Calculated properties

| Compound | Space group | Case | Functional | Electron affinity [eV] |
|---|---|---|---|---|
| Na2CN2 | C2/m | (010) surface, 9.9 Å film | HISS | 1.1 |